CAM-B3LYP predicts that rhombohedral B2PSb in No. 160 has a calculated band gap of 3.78 eV.
r2SCAN meta-GGA predicts that CsHgF in P4/nmm (remark: doubtful) has a calculated band gap of 1.21 eV.
r2SCAN meta-GGA gives ScZrTi2Bi2 in I4mm a calculated band gap of 0.00 eV.
r2SCAN meta-GGA gives rhombohedral B4N2PAs in No. 160 (-1% uniaxial strain along [0001]) a calculated band gap of 0.35 eV.
PBEsol+DMFT predicts that tetragonal LaNiPdAs2 in No. 119 has a calculated band gap of 0.00 eV.
HISS predicts that rhombohedral KScSe2 in No. 166 has a calculated band gap of 2.76 eV.
r2SCAN meta-GGA predicts that TaVSi2As2 in P4mm has a calculated band gap of 0.00 eV.
SCAN predicts that tetragonal zinc tin diphosphide in No. 115 (+1.6% biaxial strain in the (001) plane) has a calculated band gap of 0.74 eV. Measurements on unstrained ZnSnP2 (chalcopyrite, I-42d) find a band gap of 1.6 eV (direct, approximate value).